First-principles data

With r²SCAN, we obtain for KMgP7 (P31) a density ρ of 1.78 g/cm^3, a formation energy with respect to competing phases of 74 meV atom⁻¹ and an E_coh of 3.27 eV per atom.
Calculations on Cs3Na3Be3(BO3)4 (R3m) with GGA-PBEsol yield a density ρ of 3.48 g/cm^3.
Calculations on MgPd2Tl (Fm-3m) with r²SCAN yield a density ρ of 10.67 g/cm^3, a formation energy with respect to competing phases of 28 meV atom⁻¹, an E_coh of 3.45 eV per atom and a total density of states (TDOS) at EF of 0.36 per eV per atom.
With r²SCAN+U, we obtain for Cu2ThO4 (I41/a) a density ρ of 8.42 g/cm^3.
With r²SCAN, we obtain for CrOs3B8 (P63/mmc) a density ρ of 11.27 g/cm^3, a formation energy with respect to competing phases of -43 meV atom⁻¹, an E_coh of 6.73 eV per atom and a total density of states (TDOS) at EF of 0.16 per eV per atom.
With r²SCAN+rVV10, we obtain for Sr3SnI2 (C2/c) a density ρ of 4.45 g/cm^3, a formation energy with respect to competing phases of 8 meV atom⁻¹ and an E_coh of 3.39 eV per atom.
Calculations on Li5Ag2CuMg4Ge4Te16 (P-4) with r²SCAN yield a density ρ of 4.55 g/cm^3, a formation energy with respect to competing phases of 12 meV atom⁻¹ and an E_coh of 2.96 eV per atom.
Calculations on Ca4SbBr5 (P2/m) with r²SCAN+rVV10 yield a density ρ of 3.54 g/cm^3, a formation energy with respect to competing phases of 31 meV atom⁻¹ and an E_coh of 3.92 eV per atom.